Simulation summary

According to GFN1-xTB (tight binding), carborundum (R3m, #160) (at a (111) biaxial strain of -1%) has a calculated widest gap near the Fermi level of 1.741 eV and a calculated gap between filled and empty levels of 1.741 eV. Measurements on unstrained SiC (4H, P63mc) find a band gap of 3.23 eV (approximate).
At the DFT-LDA level, a neutral Ca antisite on the W site (CaW) (site 2 of 2) in ordered Ba0.5Ca0.5WO4 (I-4, #82) (supercell size: 24 atoms) shows a calculated widest gap near the Fermi level of 3.208 eV and a calculated gap between filled and empty levels of 3.208 eV.
At the r²SCAN+rVV10 level, neutral H in an interstitial position (H(i)) in willemite-II trisilicon tetranitride (supercell size: 28 atoms) shows a calculated widest gap near the Fermi level of 4.605 eV and a calculated gap between filled and empty levels of 0.000 eV. As measured, undoped Si3N4 (amorphous) has a band gap of 5.0 eV (approximate value).
According to HSE06 hybrid DFT, ordered Ge2.5Si0.5N4 (Pm, #6) has a calculated widest gap near the Fermi level of 4.129 eV and a calculated gap between filled and empty levels of 4.129 eV.
According to HSEsol, a sheet of BiSbTe3 has a calculated widest gap near the Fermi level of 1.121 eV and a calculated gap between filled and empty levels of 1.121 eV.
According to SCAN, Mg8O7N (P4/mmm, #123) (far configuration) has a calculated widest gap near the Fermi level of 4.483 eV and a calculated gap between filled and empty levels of 0.000 eV.
At the r2SCAN meta-GGA level, In substituting for Ti in rutile TiO2 (P42/mnm) (under +1.2% of biaxial strain in the (001) plane, 1 in 8) shows a calculated widest gap near the Fermi level of 2.303 eV and a calculated gap between filled and empty levels of 0.000 eV. Measurements on undoped TiO2 (rutile, P42/mnm) find a band gap of 3.1 eV.
According to r²SCAN+rVV10, ordered Ge0.75Si0.25 (C2/m, #12) has a calculated widest gap near the Fermi level of 0.578 eV and a calculated gap between filled and empty levels of 0.578 eV.